| compound | case | functional | remark | O 1s binding energy shift with respect to the pristine bulk [eV] | initial-state contribution to the O 1s core-level shift relative to the perfect crystal [eV] | final-state contribution to the O 1s core-level shift relative to the perfect crystal [eV] |
|---|---|---|---|---|---|---|
| wurtzite beryllium oxide | point defect B_Be, charge -1, atom: O with 1 B at 1.53 Å and 3 Be at 1.62 to 1.81 Å, 1.5 Å from the defect | r²SCAN ΔSCF | such values missed their lab check | -0.61 | -0.27 | -0.34 |